First-principles data

formula & case & method & result \\
\hline
vapor-phase conversion of Ga(CH$_{3}$)$_{3}$ to Ga(CH$_{3}$CH(CH$_{3}$)O)(CH$_{3}$)$_{2}$ by protonolysis with CH$_{3}$CH(CH$_{3}$)OH (byproduct CH$_{4}$) & - & ωB97X-D3(BJ) & r(Ga–C) of the reacting bond in the first reactant 1.97 Å; Mayer's bond order for the reacting gallium-carbon bond in the first-listed reactant 1.03; Hirshfeld charge q_Ga in reactant 1 0.52 e; reacting H-O bond distance in reactant 2 0.96 Å; Mayer bond order of the reacting H-O bond in the second reactant 0.98 \\
entrance-channel complex of the gas-phase Ga(C$_{2}$H$_{5}$)$_{2}$Cl + HCl → Ga(C$_{2}$H$_{5}$)Cl$_{2}$ + C$_{2}$H$_{6}$ protolysis & singlet & ωB97X-D3(BJ) & Ga-C bond length (bond that breaks during the reaction) 1.96 Å; Ga-C MBO (bond broken on reaction) 1.04; H-Cl bond length (bond that breaks during the reaction) 1.29 Å; H-Cl MBO (bond broken on reaction) 0.92; Ga-Cl internuclear distance for the bond formed in going from reactants to products 2.79 Å; Mayer bond order for the gallium–chlorine bond established in the course of the reaction 0.22 \\